According to r2SCAN meta-GGA, Nb2RuPtSn2 (space group I-42d, no. 122) has a principal EFG component V_zz at the Nb site of -1.94 ×10²¹ V/m², a η_Q(Nb) of 0.80, a Nb quadrupolar coupling magnitude of 15.0 MHz, a highest Nb NQR frequency of 2.37 MHz, a principal EFG component V_zz at the Ru site of 1.10 ×10²¹ V/m² and a η_Q(Ru) of 0.00.